First-principles data

BaI4 (P-1); PET-OMAD-S (machine-learned potential); E<sub>form</sub> -1.26 eV atom⁻¹
BiCdSr<sub>2</sub>Sb (No. 36); PBEsol; E<sub>form</sub> -0.79 eV atom⁻¹